First-principles data

[PBEsol] Cu2ZnSnSeS3 (P1, triclinic): enthalpy of mixing ΔH_mix from the I-4 end members Cu2ZnSnS4 and Cu2ZnSnSe4 = 3.082 meV per atom